First-principles data

Q: What does r2SCAN+rVV10 give for CuSiS2Se (space group C2/m) (+1.2% biaxial strain in the (001) plane)?
A: The a-axis lattice constant is 12.88 Å, the lattice parameter b is 3.428 Å, the lattice parameter c is 9.501 Å, the density ρ is 3.731 g/cc, the average nearest-neighbour interatomic distance is 2.199 Å and the minimum first-shell coordination distance d_min of Se is 2.279 Å.

Q: What does rev-vdW-DF2 give for Ta2SnS6 (space group C2/m)?
A: The N(E) within ~0.4 eV of E_F is 0.151 states/eV per atom.

Task: estimate the r2SCAN result for YNiIn (space group P-62m) (+1% biaxial strain in the (10-10) plane).
Answer: N(E) within ~0.2 eV of E_F 0.765 states/eV per atom and mean in-plane stress σ_∥ (positive = tensile) 1.255 GPa

Q: What does HSE12s give for NbS2 (space group R-3m) (+1.2% biaxial strain in the (0001) plane)?
A: The N(E) within ~0.2 eV of E_F is 0.573 states/eV per atom and the mean carrier speed at the Fermi energy is 4.866 10⁵ m/s.